[DFT-r2SCAN] Mg4IrRh3 [R-3m]: a = 4.371 Å, lattice constant c = 21.41 Å
[DFT-r2SCAN] CGaV₂ MAX phase, Cr_V defect, 1 out of 16: a = 2.916 Å, lattice constant c = 12.73 Å, average distance from the dopant site to its 3 nearest neighbors = 1.980 Å, relative change in volume per atom = -0.505 %
[DFT-r2SCAN] CoGeY [P4/nmm, #129]: a = 4.008 Å, lattice constant c = 6.718 Å
[DFT-r2SCAN] Al₁₇GaIr₃Rh₁₅ [Cm, #8]: a = 12.65 Å, length of lattice vector b = 12.64 Å, lattice constant c = 7.304 Å